r²SCAN ΔSCF on r²SCAN+rVV10 geometries gives an O atom (in C4H11O2Si; bonded to H and Si; accepting an H bond from O, donating an H bond to O) of the adsorbed product of the step O-Si(nPr)(OMe)2* + H2O → O-Si(nPr)(OH)(OMe)* + MeOH (earlier: Si(nPr)(OMe)3 binds at O-H and loses OMe as MeOH) on hydroxylated α-cristobalite SiO2(101) (single silanols, 4.9 OH/nm²) (coverage 0.61 × 10¹⁴ cm⁻²) (remark: its lab check passed, but had no case like this; the product may have lower forms) an O 1s core-level binding energy (CLBE, from the surface's pre-adsorption vacuum level, aligned to one measured peak) of 538.33 eV, an E_B(O 1s) − E_B(substrate O 1s) of 0.35 eV, an initial-state contribution to the O 1s core-level shift relative to the substrate peak of -0.02 eV and an O 1s core-level shift from the substrate line (final-state part only) of 0.37 eV.